DFT results

## ordered Na0.6Li0.4F (space group R-3m, #166)
PBEsol results
electron effective mass: 0.66 mₑ